1. Mo(CH2CHCH2)(CO)(a) → Mo(CO)(a) + CH2CHCH2(a) on the molybdenum (321) surface: r²SCAN+rVV10//rev-vdW-DF2 (remark: this method puts whole depositions too far uphill) reaction energy (each species adsorbed separately) 0.14 eV
2. Ru(0001) with 1.0 Br per nm² on its terrace, etch step *Ru + *Br → RuBr(g) (the Ru is an adatom, and takes Br from the terrace), 1.01 nm² cell: r²SCAN+rVV10 (remark: not checked against measurements) reaction energy (to the adsorbed product in its lowest form found) 0.25 eV